DFT results

With LAK on r²SCAN geometries, we obtain for a Ga atom (bonded to 5 O; 3.99 Å from the defect) at interstitial H (charge +1; as a hydroxyl; nearest metals In at 2.4 Å, Zn at 2.5 Å, Zn at 2.6 Å, In at 2.6 Å and In at 2.6 Å) in amorphous InGaZnO_x (In/Ga/Zn molar ratio 3/1/1) (remark: such values missed their lab check; a learned potential made the glass) a ⁷¹Ga QCC (C_Q) of 10.3 MHz.

With HSE06 on r²SCAN geometries, we obtain for a Ga atom (bonded to 4 O and 1 H; to 4 O without the defect; 1.76 Å from the defect) at interstitial H (charge -1; as H on metal; nearest metals Zn at 1.7 Å, Ga at 1.8 Å, Zn at 2.6 Å, Ga at 2.7 Å and Zn at 2.7 Å) in amorphous Ga-Zn oxide (Ga:Zn = 1:1) (remark: such values missed their lab check; a learned potential made the glass; usually not the lowest form at this charge) a ⁷¹Ga QCC (C_Q) of -20.2 MHz.